Task: estimate the HSE06 result for monoclinic beryllium diphosphide [C2/c].
Answer: volume 15.7 Å³ per atom

Task: estimate the r2SCAN result for tetragonal FeNb$_{4}$P [I422].
Answer: volume 15.8 Å³ per atom

Task: estimate the r2SCAN result for La2MoN3 [Immm].
Answer: volume 15.8 Å³ per atom

Task: estimate the r2SCAN+U result for triclinic Cu$_{28}$La$_{3}$SiO$_{48}$ [P1].
Answer: volume 9.7 Å³ per atom

Q: What does r2SCAN give for tetragonal Ag$_{4}$NaF$_{5}$ [I4/m]?
A: The volume is 13.7 Å³ per atom.

Task: estimate the r2SCAN result for monoclinic Zr$_{3}$Sc$_{2}$N$_{4}$ [C2/m].
Answer: volume 13.2 Å³ per atom

Task: estimate the HSE06 result for cubic gadolinium zirconate [Fd$\bar{3}$m].
Answer: volume 13.4 Å³ per atom

Q: What does r2SCAN give for Rh16W7PO48 [Fmmm] (no spin)?
A: The volume is 10.6 Å³ per atom.